{"compound": "reaction Si₂H₆* → SiH₃SiH₂* + H* on Ni/Si-terminated NiSi(111) precovered with 1.9 (Cp) per nm²", "system": "simulation cell of 1.54 nm² in the surface plane", "method": "rev-vdW-DF2", "remark": "this method missed its lab check on clean surfaces' barriers; getting through the layer probably has a higher barrier", "intrinsic activation energy of the surface step, from the adsorbed reactant [eV]": 0.15, "activation barrier for the back reaction starting from separately adsorbed products [eV]": 1.43, "saddle-point energy with respect to the gaseous reactant [eV]": -0.33}
{"compound": "reaction MoH2(EtCp)2* → MoH2(cyclo[C(CHCH3)CHCHCHCH])(EtCp)* + H* on Mo(110) precovered with 1.7 (EtCp) per nm²", "system": "simulation cell of 1.75 nm² in the surface plane", "method": "optB88-vdW//rev-vdW-DF2", "remark": "the same calculation in rev-vdW-DF2 missed its lab check on clean surfaces' barriers; an adsorbate's ring lies on the surface, and has nearly left its metal", "intrinsic activation energy of the surface step, from the adsorbed reactant [eV]": 0.84}
{"compound": "the reaction Ir(hfac)(CO)2* → Ir(CF3C(O)CC(CF3)O)(CO)2* + H* on Ir(211) precovered with 1.1 hfac per nm²", "system": "1.82 nm² cell, hfac: hexafluoroacetylacetonate", "method": "r2SCAN+rVV10//rev-vdW-DF2", "remark": "the same calculation in rev-vdW-DF2 missed its lab check on clean surfaces' barriers", "intrinsic activation energy of the surface step, from the adsorbed reactant [eV]": 1.52, "saddle-point energy with respect to the gaseous reactant [eV]": -3.22, "change in transition-state energy from the clean surface, with both energies relative to the gas [eV]": 0.23}
{"compound": "the reaction HCOOH* → COOH* + H* on Ru(0001) precovered with 11.8 F per nm²", "system": "1.02 nm² cell", "method": "optB88-vdW//rev-vdW-DF2", "remark": "the same calculation in rev-vdW-DF2 missed its lab check on clean surfaces' barriers", "intrinsic activation energy of the surface step, from the adsorbed reactant [eV]": 1.72, "activation barrier for the back reaction starting from separately adsorbed products [eV]": 0.52, "change in transition-state energy from the clean surface, with both energies relative to the gas [eV]": 0.83}